Simulation summary

At the LDA level, CuC4N2H4Cl2 (C2/m) (remark: doubtful: the gap is so narrow that the bands may be crossed or inverted) shows a theoretical bandgap of 0.1 eV.
According to rev-vdW-DF2, neutral Sr_i in SnSrS3 (Cmcm) (30-atom cell, μ_i = μ_i(pure element)) (remark: doubtful: it includes the strain energy of another functional's geometry) has a ΔE_f of -0.3 eV.